{"compound": "tetragonal YZr₄N₅ (001) surface", "space_group": "#87", "method": "DFT-r2SCAN", "specific surface energy [J/m²]": 1.45}
{"compound": "tetragonal Zr₃Ag₄ (107) surface", "space_group": "#139", "method": "DFT-r2SCAN", "specific surface energy [J/m²]": 1.57}